{"formula": "InB2PAs2", "sg": "P3m1", "case": "substitutional Zn impurity at the B site (next to 4 As), substitution level 1/8", "xc": "DFT-LDA", "electronic density of states near the Fermi level (within about 0.4 eV) [states/eV per atom]": 0.130}
{"formula": "trigonal La2Pd5Au5", "sg": "P-3m1, #164", "case": "neutral vacant gold site (Vac_Au) (8-fold site), 36-atom supercell", "xc": "r2SCAN meta-GGA", "electronic density of states near the Fermi level (within about 0.4 eV) [states/eV per atom]": 0.405}
{"formula": "monoclinic TaNbN", "sg": "Cm, #8", "xc": "DFT-LDA", "remark": "doubtful: the average over energy may be far from the value at the Fermi level itself, and can even change the other way", "electronic density of states near the Fermi level (within about 0.4 eV) [states/eV per atom]": 0.390}
{"formula": "tetragonal ZrNbO4", "sg": "P-4m2, #115", "case": "neutral vacant oxygen site (Vac_O) (4-fold site), 24-atom supercell", "xc": "DFT (PBE)", "remark": "doubtful", "electronic density of states near the Fermi level (within about 0.4 eV) [states/eV per atom]": 0.335}
{"formula": "orthorhombic HfZrTi2N4", "sg": "Pmmm, #47", "case": "neutral vacant hafnium site (Vac_Hf), 32-atom supercell", "xc": "r2SCAN meta-GGA", "electronic density of states near the Fermi level (within about 0.4 eV) [states/eV per atom]": 0.384}
{"formula": "rock-salt VC", "sg": "Fm-3m", "xc": "DFT (PBEsol)", "electronic density of states near the Fermi level (within about 0.4 eV) [states/eV per atom]": 0.553}
{"formula": "orthorhombic MoReS2Te2", "sg": "Imm2, #44", "xc": "rev-vdW-DF2", "electronic density of states near the Fermi level (within about 0.4 eV) [states/eV per atom]": 0.408}
{"formula": "triclinic CuC2N2S2", "sg": "P-1, #2", "case": "neutral vacant copper site (Vac_Cu), 28-atom supercell", "xc": "DFT-LDA", "electronic density of states near the Fermi level (within about 0.4 eV) [states/eV per atom]": 0.376}
{"formula": "trigonal Ti3AlN4", "sg": "P3m1, #156", "case": "neutral vacant nitrogen site (Vac_N) (site 3 of 4), 32-atom supercell", "xc": "r2SCAN meta-GGA", "electronic density of states near the Fermi level (within about 0.4 eV) [states/eV per atom]": 0.511}
{"formula": "trigonal HfSnS2Te2", "sg": "P3m1, #156", "case": "bismuth dopant on a tin site (Bi_Sn), -0.5% (0001) epitaxial strain, dopant fraction 1/4", "xc": "rev-vdW-DF2", "electronic density of states near the Fermi level (within about 0.4 eV) [states/eV per atom]": 0.350}
{"formula": "TiSnSe4", "sg": "P2/m", "xc": "DFT-LDA", "electronic density of states near the Fermi level (within about 0.4 eV) [states/eV per atom]": 0.357}
{"formula": "tetragonal yttrium nickel borocarbide", "sg": "I4/mmm, #139", "xc": "r2SCAN meta-GGA", "electronic density of states near the Fermi level (within about 0.4 eV) [states/eV per atom]": 0.377}